Relaxed structures from a DFT study of these cases:
- Cu on Si's site with added H near the interface of SiO2 on Si(001)
- Cu on Si's site near the interface of SiO2 on Si(001)

They can include metastable forms and reference structures, such as a clean host or a free molecule. Learned potentials proposed many of the starting structures, and made any amorphous part.

A periodic cell (CuH6O86Si165, charge +1), relaxed in r2SCAN:
258
Lattice="12.1738 0 0 0 12.1738 0 -0.3008 0.1299 29.8115" pbc="T T T"
O 0.983 8.332 0.009
O 5.99 6.081 0.108
Si 9.382 11.254 0.109
O 3.833 1.392 0.22
Si 2.48 8.954 0.405
Si 2.281 0.929 0.54
O 10.438 10.093 0.486
Si 4.499 5.559 0.631
Si 11.744 7.681 0.633
Si 7.137 10.573 0.629
Si 5.312 1.926 0.699
Si 11.928 3.918 0.734
Si 7.479 6.629 0.671
Si 9.579 3.291 0.893
O 9.898 0.309 1.015
Si 2.344 10.988 1.686
Si 3.537 7.345 1.827
Si 6.136 0.085 1.929
Si 1.136 2.442 1.949
Si 7.223 8.6 1.938
Si 10.926 9.437 1.929
Si 8.432 4.974 2.037
Si 12.121 5.876 1.99
Si 4.841 3.744 2.07
Si 9.682 1.4 2.219
Si 4.195 11.566 3.149
Si 5.345 8.015 3.244
Si 0.536 10.423 3.167
Si 2.94 3.147 3.317
Si 1.785 6.648 3.264
Si 9.059 9.104 3.339
Si 7.827 0.695 3.439
Si 11.604 1.79 3.449
Si 6.662 4.289 3.415
Si 10.265 5.564 3.39
Si 1.145 8.558 4.548
Si 3.566 1.227 4.566
Si 6.012 6.186 4.648
Si 4.769 9.81 4.635
Si 10.901 3.687 4.692
Si 2.385 4.924 4.726
Si 8.464 10.974 4.685
Si -0.026 12.118 4.726
Si 7.223 2.485 4.798
Si 9.671 7.353 4.767
Si 1.801 0.615 6.023
Si 5.346 1.835 6.033
Si 4.223 5.535 6.044
Si 11.542 7.981 6.024
Si 2.948 9.162 5.981
Si 6.61 10.379 6.018
Si 9.093 3.081 6.077
Si 0.543 4.313 6.05
Si 7.821 6.746 6.069
Si 10.288 11.569 6.059
Si 9.695 1.248 7.41
Si 1.167 2.463 7.371
Si 4.798 3.684 7.387
Si 8.461 4.909 7.411
Si -0.049 6.145 7.394
Si 3.582 7.359 7.385
Si 7.217 8.572 7.418
Si 10.902 9.765 7.429
Si 2.372 10.972 7.392
Si 5.99 12.192 7.4
Si 7.837 0.651 8.728
Si 2.98 3.081 8.746
Si 6.638 4.271 8.75
Si 11.526 1.878 8.758
Si 10.302 5.535 8.759
Si 1.773 6.729 8.76
Si 5.4 7.946 8.777
Si 9.059 9.166 8.776
Si 0.55 10.405 8.776
Si 4.17 11.561 8.782
Si -0.059 0.071 10.132
Si 3.579 1.254 10.108
Si 7.26 2.465 10.117
Si 10.932 3.722 10.131
Si 2.391 4.898 10.121
Si 6.03 6.094 10.107
Si 9.642 7.318 10.13
Si 1.137 8.549 10.107
Si 8.443 11.02 10.096
Si 4.773 9.739 10.165
Si 1.758 0.686 11.498
Si 5.427 1.831 11.452
Si 9.094 3.111 11.468
Si 0.607 4.327 11.532
Si 4.237 5.446 11.485
Si 7.837 6.686 11.51
Si 11.482 7.963 11.469
Si 2.926 9.079 11.527
Si 6.619 10.411 11.46
Si 10.254 11.668 11.459
Si 4.838 3.616 12.849
Si -0.036 6.18 12.844
Si 7.21 8.57 12.764
Si 10.814 9.81 12.757
Si 2.336 10.975 12.774
Si 6.026 12.226 12.849
Si 9.696 1.326 12.855
Si 1.181 2.503 12.938
Si 8.473 4.868 12.901
Si 3.613 7.209 12.886
Si 8.99 9.218 14.129
Si 0.471 10.416 14.08
Si 4.146 11.573 14.129
Si 7.852 0.754 14.199
Si 10.366 5.533 14.207
Cu 1.791 6.819 14.196
Si 5.417 8 14.164
Si 11.487 1.931 14.287
Si 3.066 3.03 14.302
Si 6.617 4.219 14.268
Si 2.815 5.105 15.439
Si 6.106 6.201 15.433
Si 9.748 7.425 15.417
Si 0.995 8.58 15.402
Si 4.77 9.793 15.533
Si 8.378 11.06 15.477
Si -0.15 12.165 15.49
Si 3.578 1.101 15.649
Si 10.848 3.742 15.689
Si 7.125 2.396 15.771
O 1.404 5.238 16.271
Si 7.998 6.632 16.67
Si 1.761 0.085 16.826
Si 11.332 8.437 16.827
Si 2.805 9.315 16.758
Si 6.422 10.95 16.791
Si 10.275 11.345 16.829
Si 8.828 3.574 16.913
Si 5.513 1.063 17.019
Si 4.513 5.633 17.004
O 8.266 5.098 17.165
Si 0.325 4.495 17.26
O 2.277 10.768 17.288
O 10.729 9.855 17.372
H 4.906 4.338 17.637
O 7.808 7.676 17.9
H 10.023 12.217 18.005
O 1.107 3.348 18.116
O 3.049 8.351 18.071
O 1.303 0.752 18.237
O 11.635 7.566 18.16
O 6.877 10.211 18.192
O 9.197 3.127 18.444
Si 4.176 7.318 18.647
Si 11.694 6.076 18.79
Si 7.021 8.727 18.834
Si 1.594 2.115 19.044
O 5.514 8.162 19.002
O 10.18 5.582 19.106
Si 4.597 1.367 19.226
O 3.2 2.232 19.252
Si 9.588 4.169 19.64
O 4.301 12.041 19.805
O 0.4 6.165 20.137
O 3.708 6.711 20.099
O 5.622 2.152 20.201
O 7.853 8.847 20.202
O 0.769 2.024 20.43
O 10.77 3.465 20.453
O 8.306 4.536 20.505
H 2.133 10.979 20.586
O 6.031 5.721 20.814
H 2.375 7.87 20.961
O 10.565 0.917 21.117
O 7.989 1.526 21.111
O 8.679 11.188 21.121
Si 3.45 11.395 21.058
Si 11.518 2.238 21.169
Si 4.662 6.361 21.395
Si 6.522 2.039 21.542
Si 8.134 9.723 21.538
Si 7.195 4.909 21.586
Si 0.517 6.869 21.593
O 1.674 7.994 21.609
Si 9.094 0.476 21.654
O 4.236 10.13 21.684
O 11.308 7.592 22.003
O 3.308 0.358 22.205
O 6.629 3.518 22.196
O 5.013 7.71 22.194
O 3.95 5.248 22.32
O 6.74 9.784 22.339
O 9.251 9.074 22.482
O 5.834 1.041 22.624
O 0.796 5.657 22.626
Si 5.235 9.262 22.597
O 11.757 2.684 22.702
O 7.728 5.843 22.794
Si 4.312 1.128 23.208
O 3.889 2.68 23.162
O 9.941 4.584 23.18
Si 10.415 8.224 23.182
O 9.027 0.54 23.27
Si 3.856 4.226 23.579
Si 10.979 3.534 23.842
Si 8.938 5.663 23.857
O 9.723 7.053 24.071
Si 1.072 5.305 24.17
O 11.326 9.116 24.19
O 4.98 9.431 24.195
O 2.438 4.475 24.301
O 11.305 0.258 24.45
Si 9.852 0.947 24.59
O 4.242 0.446 24.68
O 10.086 2.538 24.742
O -0.119 4.351 24.729
O 5.033 4.518 24.66
O 1.16 6.67 25.014
O 1.7 11.996 24.958
O 4.804 7.053 25.132
O 8.405 5.122 25.273
Si 5.436 8.506 25.451
O 7.063 8.488 25.598
Si 0.222 12.158 25.597
Si 4.945 5.616 25.849
Si 11.19 9.364 25.797
Si 3.086 12.274 25.761
O 9.078 0.455 25.897
O 9.594 9.417 26.044
O -0.246 10.742 26.269
Si 1.125 7.373 26.466
O 2.265 8.522 26.505
O 0.316 1.309 26.571
O 11.867 8.128 26.618
Si 8.088 9.261 26.595
O 2.913 1.395 26.73
Si 7.754 5.071 26.743
O 6.281 5.732 26.741
O 3.31 11.006 26.732
O 3.679 5.244 26.763
O 7.475 10.749 26.805
O 4.825 8.976 26.88
O 7.472 3.545 27.18
Si 8.293 12.092 27.18
Si 3.329 9.479 27.253
Si 1.56 1.926 27.455
O 1.751 3.547 27.621
O 1.385 6.205 27.581
O 7.284 1.027 27.767
Si 2.479 5.005 27.806
O 8.73 5.868 27.769
O 8.202 8.475 28.004
Si 7.3 2.512 28.401
O 9.342 11.724 28.357
Si 8.752 7.157 28.783
O 3.032 9.385 28.847
O 1.283 1.212 28.888
H -0.143 4.292 29.139
O 5.909 2.614 29.244
H 6.043 10.484 29.202
O 3.166 5.165 29.272
O 10.28 7.42 29.327
O 8.575 2.799 29.35

A periodic cell (CuH6O86Si165, charge +1), relaxed in r2SCAN:
258
Lattice="12.1738 0 0 0 12.1738 0 -0.3008 0.1299 29.8115" pbc="T T T"
O 0.965 8.351 0.002
O 5.97 6.095 0.104
Si 9.363 11.277 0.104
O 3.801 1.42 0.21
Si 2.461 8.968 0.404
Si 2.252 0.952 0.534
O 10.415 10.106 0.464
Si 4.485 5.574 0.641
Si 11.726 7.7 0.626
Si 7.116 10.595 0.614
Si 5.281 1.952 0.687
Si 11.903 3.937 0.717
Si 7.459 6.638 0.668
Si 9.557 3.306 0.882
O 9.894 0.317 1.021
Si 2.318 11.009 1.671
Si 3.516 7.364 1.823
Si 6.11 0.108 1.905
Si 1.109 2.467 1.94
Si 7.202 8.619 1.918
Si 10.903 9.459 1.912
Si 8.414 4.989 2.029
Si 12.101 5.893 1.976
Si 4.823 3.761 2.07
Si 9.663 1.421 2.21
Si 4.168 11.596 3.127
Si 5.324 8.045 3.226
Si 0.507 10.453 3.15
Si 2.913 3.177 3.302
Si 1.76 6.673 3.252
Si 9.034 9.128 3.318
Si 7.798 0.721 3.414
Si 11.578 1.821 3.442
Si 6.644 4.314 3.402
Si 10.246 5.586 3.376
Si 3.54 1.257 4.541
Si 1.118 8.588 4.529
Si 5.991 6.214 4.623
Si 4.747 9.843 4.608
Si 10.872 3.715 4.687
Si 2.361 4.952 4.712
Si 9.649 7.379 4.744
Si 8.434 11 4.652
Si 12.117 12.147 4.71
Si 7.204 2.511 4.773
Si 1.775 0.653 5.996
Si 5.327 1.874 5.997
Si 0.519 4.345 6.035
Si 4.202 5.57 6.019
Si 7.796 6.771 6.04
Si 11.515 8.015 6.004
Si 2.925 9.202 5.952
Si 6.582 10.413 5.989
Si 10.245 11.606 6.032
Si 9.057 3.107 6.066
Si 3.564 7.399 7.349
Si 5.979 0.066 7.358
Si 9.655 1.274 7.397
Si 1.141 2.493 7.351
Si 4.777 3.716 7.354
Si 8.413 4.937 7.395
Si 12.094 6.178 7.371
Si 7.194 8.6 7.376
Si 10.867 9.807 7.396
Si 2.357 11.017 7.356
Si 7.799 0.688 8.73
Si 11.49 1.911 8.729
Si 2.966 3.111 8.71
Si 6.587 4.309 8.747
Si 10.261 5.557 8.723
Si 1.752 6.774 8.716
Si 5.383 7.977 8.744
Si 9.019 9.199 8.738
Si 0.52 10.471 8.721
Si 4.166 11.633 8.728
Si 1.113 8.62 10.026
Si -0.074 0.119 10.107
Si 3.577 1.302 10.091
Si 7.205 2.506 10.121
Si 10.886 3.743 10.096
Si 2.378 4.935 10.059
Si 5.971 6.136 10.114
Si 9.586 7.339 10.076
Si 4.814 9.823 10.073
Si 8.414 11.039 10.083
Si 0.589 4.347 11.438
Si 11.442 7.998 11.363
Si 2.943 9.22 11.377
Si 10.24 11.683 11.418
Si 1.747 0.758 11.47
Si 5.379 1.904 11.495
Si 9.054 3.134 11.455
Si 4.141 5.526 11.505
Si 7.8 6.711 11.495
Si 6.598 10.442 11.472
Si 0.019 6.216 12.698
Si 10.799 9.815 12.713
Si 2.339 11.042 12.729
Si 9.662 1.319 12.808
Si 3.47 7.396 12.762
Si 7.145 8.565 12.774
Si 6.008 0.093 12.864
Si 1.198 2.581 12.899
Si 4.779 3.712 12.903
Si 8.466 4.902 12.893
Cu 1.291 8.062 13.479
Si 0.515 10.299 14
Si 10.446 5.536 14.121
Si 8.979 9.2 14.1
Si 4.121 11.634 14.143
Si 7.865 0.744 14.219
Si 11.503 1.902 14.155
Si 5.299 7.99 14.162
Si 6.601 4.268 14.304
Si 2.971 3.245 14.377
Si 9.754 7.379 15.358
Si -0.065 12.149 15.365
Si 5.961 6.2 15.516
Si 4.781 9.827 15.527
Si 8.418 11.031 15.495
Si 10.934 3.711 15.568
Si 3.557 1.175 15.678
Si 1.421 7.619 15.707
Si 7.171 2.42 15.782
Si 2.389 5.212 15.824
Si 7.971 6.648 16.625
Si 10.437 11.251 16.691
Si 11.435 8.203 16.787
Si 2.895 9.166 16.785
Si 6.448 10.939 16.808
Si 1.779 12.158 16.791
Si 8.924 3.619 16.885
O 11.164 9.794 16.907
Si 5.538 1.07 17.025
Si 0.621 4.219 16.982
O 2.127 10.576 17.042
O 8.333 5.132 17.126
Si 4.34 5.605 17.124
H 4.825 4.344 17.761
O 7.892 7.724 17.845
O 0.132 5.458 17.88
O 1.018 3.015 17.993
H 10.261 11.916 18.008
O 6.839 10.179 18.22
O 1.388 0.482 18.296
O 3.207 8.484 18.254
O 9.339 3.204 18.409
O 11.358 7.77 18.355
Si 4.223 7.313 18.765
Si 7.084 8.698 18.846
Si 1.586 1.912 19.025
Si 11.592 6.322 19.022
O 5.64 8.026 19.092
Si 4.607 1.325 19.241
O 3.18 2.139 19.243
O 10.163 5.661 19.341
Si 9.631 4.173 19.69
O 4.339 11.991 19.82
O 5.588 2.137 20.243
O 3.72 6.731 20.21
O 7.949 8.826 20.196
O 0.431 6.403 20.251
O 0.761 1.912 20.413
O 10.815 3.452 20.484
O 8.283 4.405 20.508
H 2.146 10.959 20.581
O 6.034 5.661 20.855
O 10.552 0.907 21.133
O 7.962 1.481 21.109
O 8.712 11.165 21.11
Si 3.466 11.355 21.065
Si 11.537 2.2 21.179
H 2.435 8.007 21.207
Si 4.693 6.331 21.468
Si 8.157 9.71 21.54
Si 6.51 2.008 21.57
Si 7.21 4.849 21.605
Si 9.084 0.455 21.658
O 4.216 10.064 21.688
Si 0.565 6.965 21.756
O 1.759 8.041 21.891
O 11.344 7.675 22.123
O 3.321 0.321 22.211
O 6.637 3.475 22.248
O 5.086 7.673 22.261
O 6.735 9.795 22.287
O 3.965 5.226 22.385
O 9.227 9.084 22.552
Si 5.254 9.243 22.604
O 5.828 1.011 22.656
O 11.791 2.653 22.711
O 0.787 5.665 22.692
O 7.776 5.809 22.778
Si 4.304 1.1 23.229
O 3.876 2.654 23.205
O 9.994 4.596 23.195
O 9.006 0.509 23.273
Si 10.398 8.262 23.274
Si 3.857 4.199 23.635
Si 11.001 3.507 23.844
Si 8.964 5.653 23.868
O 9.714 7.057 24.122
Si 1.068 5.284 24.229
O 5.008 9.441 24.199
O 11.294 9.162 24.281
O 2.442 4.468 24.355
O 11.272 0.231 24.482
Si 9.822 0.931 24.592
O 4.222 0.419 24.699
O 10.068 2.521 24.715
O 5.03 4.492 24.719
O -0.104 4.295 24.765
O 1.672 11.992 24.985
O 1.113 6.648 25.077
O 4.811 7.052 25.132
O 8.402 5.104 25.27
Si 5.44 8.507 25.456
O 7.066 8.493 25.614
Si 0.198 12.171 25.63
Si 3.063 12.27 25.781
O 9.024 0.47 25.894
Si 4.943 5.626 25.874
Si 11.176 9.397 25.888
O 9.581 9.443 26.132
O -0.26 10.776 26.353
Si 1.107 7.382 26.514
O 2.257 8.521 26.512
O 0.294 1.347 26.565
Si 8.061 9.275 26.634
O 2.894 1.401 26.738
Si 7.753 5.079 26.741
O 11.86 8.152 26.687
O 3.672 5.29 26.794
O 6.285 5.753 26.755
O 7.436 10.759 26.827
O 3.293 11.008 26.755
O 4.817 8.978 26.88
O 7.46 3.556 27.178
Si 8.251 12.11 27.184
Si 3.322 9.477 27.261
Si 1.542 1.949 27.453
O 1.746 3.567 27.616
O 1.375 6.224 27.636
O 7.237 1.041 27.77
Si 2.47 5.022 27.829
O 8.733 5.883 27.759
O 8.149 8.483 28.04
Si 7.268 2.528 28.398
O 9.314 11.761 28.354
Si 8.733 7.161 28.789
O 1.25 1.235 28.884
O 3.029 9.379 28.853
H -0.167 4.31 29.122
O 5.874 2.648 29.233
H 6.026 10.508 29.184
O 3.152 5.154 29.297
O 10.262 7.437 29.322
O 8.543 2.801 29.35

A periodic cell (CuH6O86Si165, net moment 1 μB), relaxed in r2SCAN:
258
Lattice="12.1738 0 0 0 12.1738 0 -0.3008 0.1299 29.8115" pbc="T T T"
O 0.956 8.336 0
O 5.963 6.086 0.094
Si 9.346 11.252 0.121
O 3.798 1.401 0.206
Si 2.452 8.959 0.4
Si 2.25 0.929 0.535
O 10.395 10.081 0.48
Si 4.477 5.562 0.629
Si 11.721 7.682 0.632
Si 7.098 10.577 0.623
Si 5.281 1.933 0.68
Si 11.892 3.919 0.722
Si 7.452 6.629 0.661
Si 9.545 3.288 0.886
O 9.874 0.297 1.032
Si 2.304 10.992 1.677
Si 3.503 7.347 1.817
Si 6.095 0.092 1.913
Si 1.098 2.444 1.937
Si 7.187 8.6 1.924
Si 10.891 9.433 1.926
Si 8.398 4.974 2.026
Si 12.086 5.874 1.983
Si 4.81 3.746 2.057
Si 9.645 1.405 2.219
Si 4.151 11.578 3.137
Si 5.306 8.024 3.232
Si 0.491 10.434 3.16
Si 2.9 3.159 3.299
Si 1.746 6.657 3.255
Si 9.016 9.108 3.33
Si 7.78 0.706 3.426
Si 11.563 1.803 3.445
Si 6.625 4.298 3.402
Si 10.226 5.57 3.381
Si 3.518 1.24 4.548
Si 1.098 8.567 4.538
Si 5.967 6.192 4.632
Si 4.723 9.821 4.618
Si 10.85 3.695 4.691
Si 2.338 4.932 4.714
Si 8.409 10.981 4.666
Si 12.093 12.128 4.718
Si 7.178 2.496 4.782
Si 9.623 7.358 4.757
Si 1.749 0.634 6.002
Si 5.3 1.854 6.01
Si 0.492 4.328 6.042
Si 4.173 5.548 6.028
Si 11.49 7.997 6.015
Si 2.9 9.18 5.967
Si 6.555 10.393 6.004
Si 10.222 11.587 6.045
Si 9.035 3.089 6.075
Si 7.767 6.75 6.054
Si 5.942 0.044 7.377
Si 9.626 1.254 7.41
Si 1.107 2.472 7.36
Si 4.741 3.695 7.369
Si 8.393 4.917 7.408
Si 12.063 6.159 7.384
Si 3.531 7.371 7.367
Si 7.157 8.578 7.392
Si 10.838 9.787 7.41
Si 2.325 10.998 7.367
Si 7.766 0.668 8.743
Si 11.46 1.89 8.745
Si 2.924 3.092 8.725
Si 10.23 5.547 8.746
Si 1.715 6.749 8.738
Si 8.987 9.17 8.749
Si 0.491 10.448 8.738
Si 6.559 4.288 8.75
Si 5.344 7.958 8.764
Si 4.125 11.605 8.751
Si 1.074 8.596 10.047
Si 12.064 0.095 10.128
Si 3.521 1.278 10.106
Si 7.168 2.49 10.132
Si 10.867 3.729 10.111
Si 2.329 4.907 10.089
Si 5.944 6.109 10.122
Si 9.568 7.336 10.113
Si 4.732 9.786 10.109
Si 8.373 11.008 10.087
Si 11.422 7.978 11.4
Si 2.877 9.157 11.431
Si 10.198 11.639 11.427
Si 1.705 0.728 11.51
Si 5.329 1.888 11.495
Si 9.024 3.131 11.451
Si 0.54 4.331 11.492
Si 4.117 5.499 11.504
Si 7.759 6.702 11.513
Si 6.545 10.414 11.465
Si 0.062 6.26 12.747
Si 10.768 9.788 12.743
Si 5.95 0.067 12.845
Si 9.611 1.299 12.78
Si 3.367 7.314 12.799
Si 7.069 8.554 12.794
Si 2.278 10.996 12.757
Si 4.718 3.688 12.912
Si 8.449 4.896 12.905
Si 1.149 2.553 12.958
Si 10.429 5.576 14.141
Si 8.918 9.192 14.099
Si 0.452 10.323 14.072
Si 4.083 11.579 14.136
Si 7.799 0.752 14.173
Si 11.411 1.867 14.175
Si 5.207 7.966 14.18
Si 6.556 4.258 14.28
Cu 1.729 6.611 14.318
Si 2.963 3.152 14.446
Si 9.704 7.408 15.395
Si 8.359 11.053 15.435
Si 12.012 12.136 15.441
Si 10.748 3.674 15.541
Si 5.966 6.2 15.486
Si 1.072 8.525 15.466
Si 3.536 1.129 15.637
Si 4.699 9.805 15.565
Si 7.067 2.395 15.748
Si 2.539 5.104 15.858
Si 7.931 6.626 16.646
O 11.933 3.729 16.676
Si 1.721 0.166 16.815
Si 11.308 8.404 16.796
Si 6.42 10.928 16.753
Si 10.266 11.331 16.778
Si 8.771 3.58 16.866
Si 2.756 9.402 16.863
Si 5.496 1.019 16.985
Si 4.436 5.607 17.141
O 8.223 5.103 17.168
O 10.74 9.845 17.316
O 2.227 10.871 17.381
Si 0.932 4.56 17.464
H 4.989 4.444 17.899
O 7.8 7.667 17.892
H 10.009 12.192 17.961
O 1.218 0.991 18.125
O 11.631 7.582 18.152
O 3.042 8.442 18.178
O 6.915 10.213 18.159
O 9.217 3.102 18.369
O 1.498 3.575 18.642
Si 4.17 7.372 18.698
Si 11.927 6.112 18.76
Si 7.032 8.737 18.82
O 10.469 5.409 18.955
O 5.522 8.209 19.027
Si 1.718 2.086 19.2
Si 4.753 1.196 19.254
O 3.302 1.907 19.438
Si 9.731 4.101 19.552
O 4.601 11.855 19.866
O 5.77 2.056 20.176
O 0.505 6.32 20.168
O 3.752 6.768 20.174
O 7.868 8.842 20.193
O 10.817 3.295 20.407
O 8.488 4.624 20.428
H 2.266 11.044 20.499
O 0.857 1.856 20.552
O 6.12 5.719 20.749
Si 3.591 11.319 21.048
O 8.12 1.516 21.132
O 8.712 11.154 21.135
O 10.66 0.795 21.209
Si 11.583 2.134 21.205
H 2.447 7.985 21.181
Si 4.761 6.334 21.39
Si 6.647 2.031 21.532
Si 7.328 4.932 21.486
Si 8.135 9.7 21.537
Si 9.161 0.417 21.693
Si 0.561 6.931 21.653
O 4.188 9.969 21.707
O 1.72 8.043 21.808
O 11.327 7.626 22.027
O 6.766 3.54 22.099
O 3.485 0.283 22.198
O 4.054 5.194 22.288
O 5.15 7.63 22.264
O 6.732 9.809 22.322
O 9.215 9.031 22.512
O 0.784 5.66 22.634
Si 5.268 9.201 22.619
O 5.958 1.094 22.673
O 11.786 2.665 22.718
O 7.814 5.859 22.727
Si 4.419 1.114 23.213
O 3.936 2.65 23.154
O 9.981 4.572 23.202
Si 10.415 8.225 23.203
O 9.04 0.478 23.308
Si 3.905 4.201 23.558
Si 8.967 5.657 23.845
Si 11.012 3.513 23.854
O 9.76 7.037 24.101
O 2.477 4.472 24.25
Si 1.1 5.289 24.163
O 11.313 9.14 24.201
O 5.01 9.408 24.213
O 11.33 0.237 24.45
Si 9.877 0.924 24.606
O 4.296 0.45 24.695
O 10.108 2.517 24.745
O -0.073 4.319 24.74
O 5.058 4.495 24.666
O 1.188 6.648 25.017
O 1.736 11.991 24.95
O 4.803 7.036 25.148
O 8.374 5.124 25.244
Si 5.449 8.482 25.472
O 7.077 8.466 25.615
Si 0.255 12.146 25.588
Si 11.202 9.367 25.81
Si 3.122 12.273 25.757
O 9.113 0.45 25.924
Si 4.943 5.594 25.852
O 9.609 9.418 26.08
O -0.213 10.736 26.276
O 0.335 1.305 26.548
Si 1.14 7.365 26.461
O 2.278 8.516 26.499
O 11.882 8.119 26.61
Si 8.094 9.26 26.606
O 2.93 1.387 26.734
Si 7.749 5.071 26.727
O 3.338 10.998 26.724
O 3.67 5.215 26.751
O 6.271 5.72 26.754
O 7.474 10.749 26.787
O 4.834 8.957 26.899
O 7.476 3.543 27.166
Si 8.285 12.093 27.18
Si 3.337 9.474 27.255
Si 1.568 1.916 27.448
O 1.746 3.537 27.614
O 1.389 6.2 27.581
O 7.26 1.028 27.739
O 8.726 5.88 27.743
Si 2.474 4.994 27.801
O 8.187 8.486 28.021
Si 7.276 2.51 28.384
O 9.312 11.73 28.373
Si 8.735 7.154 28.78
O 3.013 9.39 28.843
O 1.263 1.2 28.874
H -0.18 4.296 29.127
O 5.878 2.612 29.217
H 6.021 10.493 29.185
O 8.543 2.784 29.345
O 3.156 5.154 29.265
O 10.264 7.416 29.319
